First-principles data

We ran PBEsol on wolframite-type nickel molybdate (#13) (-2% isotropic strain within the (001) plane) (remark: not the ground state) and found that its total magnetic moment per atom is 0.33 μB/atom.
We ran PBEsol on rhombohedral KAlSbH (#160) (-2% isotropic strain within the (0001) plane) (remark: without LO-TO splitting) and found that its maximum zone-center phonon frequency (no LO-TO splitting) is 1547 cm-1.
When rhombohedral NaAg2InCl6 (#146) (-4.5% (0001) biaxial strain, out-of-plane dimension fixed) is calculated with MACE-MPA-0 (machine-learned potential), the energy difference ΔE with respect to the unstrained lattice is 23.22 meV/atom and the average in-plane stress (σxx + σyy)/2 (tensile > 0) is -3.557 GPa.
When LaScO2S (P4mm) is calculated with PET-OMat-S (machine-learned potential) (remark: without LO-TO splitting), the maximum zone-center phonon frequency (no LO-TO splitting) is 474 cm-1.
We ran HISS on tetragonal TaPd (#129) (+1.6% strain applied along the [100] axis) and found that its lowest ω_opt(Γ) (< 0 if imaginary) is 141.6 cm-1.
When monoclinic Cu2NiSiO4 (#10) is calculated with PBEsol, the Debye temperature derived from elastic moduli is 554.8 K.
When cubic Ba2WAlO6 (#225) is calculated with PET-MAD-S 1.6 (machine-learned potential), the average volume per atom is 12.4 Å^3/atom.
We ran MACE-MPA-0 (machine-learned potential) on tetragonal BaCu2P2 (#139) (remark: without LO-TO splitting) and found that its maximum zone-center phonon frequency (no LO-TO splitting) is 237 cm-1.
When cubic MgZrIrNi (#216) is calculated with HISS, the lowest ω_opt(Γ) (< 0 if imaginary) is 141.1 cm-1.
When rhombohedral Mg3Zn2O5 (#166) is calculated with PET-OMAD-S (machine-learned potential), the C44 is 78.29 GPa, the ν (Hill average) is 0.271, the polycrystalline longitudinal elastic wave velocity vl is 7.779 km s⁻¹, the transverse wave speed cT in a polycrystalline solid is 4.362 km s⁻¹ and the Debye temperature derived from elastic moduli is 682.2 K.
When trigonal Mg3CdZn2O6 (#156) is calculated with AM05+U, the effective mass of electrons is 0.34 m₀.
When tetragonal ScPt2Sn (#123) is calculated with r²SCAN, the formation energy from the elements is -0.88 eV per atom.
We ran r²SCAN on rhombohedral Zn2Ga2O5 (#160) and found that its D_calc is 5.936 g/cm3, its average distance from each atom to its closest neighbor is 1.944 Å, its lattice constant a is 3.176 Å, its lattice constant c is 33.64 Å and its ⟨d⟩ from the Zn site to its 4 NNs is 1.960 Å.
We ran HISS+SOC on BaNb2O6 (C2/m) (-2.4% uniaxial strain along [001], other dimensions held) (remark: without LO-TO splitting) and found that its maximum zone-center phonon frequency (no LO-TO splitting) is 910 cm-1.
We ran PBEsol on half-Heusler TaCoSn and found that its hole effective mass mh* harmonically averaged over directions is 1.218 m₀, its shear modulus (VRH average) is 92.72 GPa, its E_VRH is 237.8 GPa, its C11 is 332.8 GPa and its C12 is 106.5 GPa.
When monoclinic CuHg2InTe4 (#8) (+3.6% isotropic strain within the (010) plane) is calculated with vdW-DF, the energy difference ΔE with respect to the unstrained lattice is 15.90 meV/atom and the average in-plane stress (σxx + σyy)/2 (tensile > 0) is 1.857 GPa.
We ran PBEsol on VGa (Cmcm) and found that its D_calc is 7.303 g/cm3, its average distance from each atom to its closest neighbor is 2.506 Å, its lattice constant a is 2.696 Å, its b-axis length is 9.939 Å, its lattice constant c is 4.095 Å and its ⟨d⟩ from the Ga site to its 2 NNs is 2.513 Å.
We ran r²SCAN on cubic Mo3As (#223) and found that its formation energy from the elements is -0.02 eV per atom.
When tetragonal MgYSc2O (#123) is calculated with SCAN, the near-Fermi-level density of states (DOS, window half-width ≈ 0.2 eV) is 0.565 states/eV per atom.
When tetragonal HfSi3C4 (#115) is calculated with SevenNet-0 (machine-learned potential), the formation energy from the elements is -0.20 eV per atom.
When Zr2TiS2Se4 (C2/m) is calculated with optPBE-vdW, the average volume per atom is 24.5 Å^3/atom.
We ran HSE06 on MgZrZn (P4/nmm) (+2.4% biaxial strain in the (001) plane) and found that its near-Fermi-level density of states (DOS, window half-width ≈ 0.2 eV) is 0.576 states/eV per atom and its average in-plane stress (σxx + σyy)/2 (tensile > 0) is -0.554 GPa.
When orthorhombic Nb2CN (#51) is calculated with rev-vdW-DF2, the theoretical band gap is 0.00 eV.
We ran HSE06 on Nb2Cu (Fmmm) (remark: without LO-TO splitting) and found that its maximum zone-center phonon frequency (no LO-TO splitting) is 206 cm-1.